Calculated properties

ZnCdMg₆O₈ in C2/m, N_O center (site 3 of 4), 12.5% N; DFT (r2SCAN); computed widest DOS gap near the Fermi level EF 1.550 eV; computed energy gap between occupied and unoccupied states 0.000 eV
Sn₄HfS₉Se, Vac_S[0] center (site 9 of 9) in a sheet, 30-atom cell; N12-SX; computed widest DOS gap near the Fermi level EF 1.032 eV; computed energy gap between occupied and unoccupied states 1.032 eV